Computed values

Crystal & Case & Theory & Remark & NQCC C_Q for ¹⁷O [MHz] & ηQ \\
\hline
non-crystalline InGaZnO₄ & O atom (bonded to 2 In and 1 Ga; 2.73 Å from the defect) at interstitial H (charge -1; as H on metal; nearest metals In at 1.8 Å, Zn at 2.0 Å, In at 2.2 Å, In at 2.7 Å and Zn at 2.8 Å) & DFT (r2SCAN) & such values missed their lab check; a learned potential made the glass; usually not the lowest form at this charge & 5.32 & 0.13 \\